First-principles data

Crystal; Symmetry; Case; Functional; Remark; Result
Hf3GeN; Cmcm; -1.6% biaxial strain in the (100) plane; PET-MAD-S 1.6 (machine-learned potential); -; "strain energy per atom 8.691 meV per atom; mean in-plane stress σ∥ (positive = tensile) -5.554 GPa"
B6As; R-3m; +1.5% shear strain between [0001] and [11-20]; DFT-LDA; -; "strain energy per atom 1.141 meV per atom; σ_shear 2.726 GPa"
TiAl7; Fm-3m; (001) in-plane biaxial strain of +2%; EAM (force field); -; "strain energy per atom 5.104 meV per atom; mean in-plane stress σ∥ (positive = tensile) 2.342 GPa"
Co4AgRu5; P4/mmm; under uniaxial strain of +2% in the [100] direction; r2SCAN meta-GGA; doubtful; "strain energy per atom 2.326 meV per atom; uniaxial stress (tension positive) 2.113 GPa"
ordered Hg0.4Zn0.6Te; I-4m2; (001) in-plane biaxial strain of -1.5%; SevenNet-l3i5 (machine-learned potential); -; "strain energy per atom 1.901 meV per atom; mean in-plane stress σ∥ (positive = tensile) -0.630 GPa"
MnFe3Ni12; P4/mmm; +1% uniaxial strain along [110]; CHGNet 0.3.0 (machine-learned potential); -; "strain energy per atom 0.372 meV per atom; uniaxial stress (tension positive) 1.033 GPa"
Ti2PtNiSi2; R3m; under uniaxial strain of +1.2% in the [11-20] direction; BLYP; -; "strain energy per atom 1.240 meV per atom; uniaxial stress (tension positive) 2.131 GPa"
ordered Hf0.5Zr0.5SiC2; P3m1; (0001) in-plane biaxial strain of +1.5%; PET-OMAD-S (machine-learned potential); -; "strain energy per atom 5.770 meV per atom; mean in-plane stress σ∥ (positive = tensile) 4.572 GPa"
AuCu3; I4/mmm; +4.5% strain along the [001] axis, no transverse cell relaxation; EAM (force field); -; "strain energy per atom 17.84 meV per atom; uniaxial stress (tension positive) 9.304 GPa"
Sn3SeTe2; C2/c; -2.4% biaxial strain in the (001) plane, other dimensions held; r2SCAN meta-GGA; -; "strain energy per atom 11.81 meV per atom; mean in-plane stress σ∥ (positive = tensile) -2.599 GPa"
B5AlP5As; P3m1; +3% strain along the [11-20] axis, no transverse cell relaxation; GFN1-xTB (tight binding); -; "strain energy per atom 9.818 meV per atom; uniaxial stress (tension positive) 7.450 GPa"
AgIn8Bi2; C2/m; (100) in-plane biaxial strain of -3.6%; DFT (PBEsol); doubtful; strain energy per atom 3.039 meV per atom
ZrMnGe; I4/mmm; under uniaxial strain of +0.75% in the [001] direction; DFT-LDA; doubtful; "strain energy per atom 0.487 meV per atom; uniaxial stress (tension positive) 1.155 GPa"
CsCl-type PdAl; -; (001) in-plane biaxial strain of +0.8%; DFT-LDA; doubtful: the k-mesh, or the interpolation on it, may be too coarse; "strain energy per atom 0.296 meV per atom; mean in-plane stress σ∥ (positive = tensile) 0.685 GPa"
Mn3FePd4; P2/m; +0.5% biaxial strain in the (001) plane; PET-OMat-S (machine-learned potential); -; "strain energy per atom 0.545 meV per atom; mean in-plane stress σ∥ (positive = tensile) 1.168 GPa"
CuInSn2O6; R3; under uniaxial strain of -2% in the [11-20] direction; r2SCAN meta-GGA; -; "strain energy per atom 3.100 meV per atom; uniaxial stress (tension positive) -3.860 GPa"
TiAl2; I4_1/amd; (001) in-plane biaxial strain of +1.5%; PET-OMAD-S (machine-learned potential); -; "strain energy per atom 4.388 meV per atom; mean in-plane stress σ∥ (positive = tensile) 3.013 GPa"
In7GaP5Sb3; R3m; +1.5% biaxial strain in the (0001) plane, other dimensions held; HSE06 hybrid DFT; -; "strain energy per atom 5.412 meV per atom; mean in-plane stress σ∥ (positive = tensile) 1.974 GPa"
Au3Cu2; P-3m1; +3.6% uniaxial strain along [11-20], other dimensions held; EAM (force field); -; "strain energy per atom 7.586 meV per atom; uniaxial stress (tension positive) 4.026 GPa"
Gd2CN2O2; P-3m1; (0001)-plane biaxial strain: +1.6%, cell clamped out of plane; SevenNet-l3i5 (machine-learned potential); -; "strain energy per atom 5.539 meV per atom; mean in-plane stress σ∥ (positive = tensile) 3.600 GPa"
MgHf4TiNi6; Imm2; (001) in-plane biaxial strain of +1%; CHGNet 0.3.0 (machine-learned potential); -; "strain energy per atom 0.948 meV per atom; mean in-plane stress σ∥ (positive = tensile) 0.845 GPa"
TiPdNiAl; P-6m2; (10-10) in-plane biaxial strain of -2%; EAM (force field); -; "strain energy per atom 3.905 meV per atom; mean in-plane stress σ∥ (positive = tensile) -1.947 GPa"
Cd6S2SeTe3; P3m1; +2% strain along the [0001] axis, no transverse cell relaxation; DFT (PBEsol); -; "strain energy per atom 2.415 meV per atom; uniaxial stress (tension positive) 1.493 GPa"
HgZn3S4; P3m1; +2% biaxial strain in the (0001) plane; Stillinger-Weber (force field); -; "strain energy per atom 6.870 meV per atom; mean in-plane stress σ∥ (positive = tensile) 2.682 GPa"